DFT results

## monoclinic ordered Ba0.75Sr0.25CaSn0.5Si0.5 [Pm], 1/1 superlattice
DFT (r2SCAN) results
mean interatomic distance between tin and its 9 nearest neighbouring atoms: 3.477 angstrom
mean interatomic distance between silicon and its 9 nearest neighbouring atoms: 3.418 angstrom

## orthorhombic ordered Si0.5Ge0.5O2 [P222_1], 2/2 superlattice
DFT (r2SCAN) results
effective mass of electrons: 0.58 m_0

## Pt2Mo-type Ni2V
DFT (r2SCAN) results
density of electronic states g(E) within roughly 0.4 eV on either side of the Fermi level: 0.812 states/eV per atom
modulus of rigidity (Hill average): 94.55 GPa
aggregate Young's modulus Y (VRH): 250.1 GPa
Voigt-Reuss-Hill Poisson ratio ν_VRH: 0.322
longitudinal sound speed in the polycrystalline material: 6.556 km s⁻¹
speed of sound (shear waves, polycrystal): 3.356 km s⁻¹

## tetragonal ordered Cr2Al0.5Ga0.5 [P4/mmm], 1/1 superlattice
DFT (r2SCAN) results
remark: doubtful
density of electronic states g(E) within roughly 0.4 eV on either side of the Fermi level: 0.324 states/eV per atom
modulus of rigidity (Hill average): 107.5 GPa
maximum local spin moment: 2.618 Bohr magnetons
Voigt-Reuss-Hill Poisson ratio ν_VRH: 0.116
longitudinal sound speed in the polycrystalline material: 6.277 km s⁻¹
speed of sound (shear waves, polycrystal): 4.138 km s⁻¹

## YGaSiGe [P4/mmm], 1 + 1 superlattice
hybrid DFT (HSE06) results
incompressibility: 81 GPa

## Sc3Bi2Te [P-3m1]
r2SCAN+SOC results
density of electronic states g(E) within roughly 0.4 eV on either side of the Fermi level: 0.481 states/eV per atom

## TaTi [P-3m1], 2 + 2 superlattice
vdW-DF3-opt1 results
density of electronic states g(E) within roughly 0.4 eV on either side of the Fermi level: 1.355 states/eV per atom

## orthorhombic ordered Rb0.5K0.5NbO3 [Amm2], 1/1 superlattice
hybrid DFT (HSE06) results
theoretical density: 5.056 g/cm3
nearest-neighbor distance averaged over all atoms: 2.057 angstrom
unit cell dimension a: 7.901 angstrom
lattice constant b: 5.793 angstrom
c: 5.833 angstrom
mean interatomic distance between potassium and its 12 nearest neighbouring atoms: 2.856 angstrom

## Li3AgH4Se2S2 [P1], 1 + 1 superlattice
hybrid DFT (HSE06) results
hole effective mass (harmonic mean over directions): 0.841 m_0

## YPt2Ga2 [P4/nmm]
SevenNet-0 (machine-learned potential) results
cell volume per atom: 18.7 A^3/atom

## tetragonal Cu2O2Sr [I4_1/amd]
rSCAN results
remark: doubtful: the result may owe much to the strain of another method's geometry
effective mass of electrons: 1.26 m_0

## orthorhombic AuF2 [Immm]
r2SCAN+D3(BJ) results
theoretical electronic band gap: 0.00 eV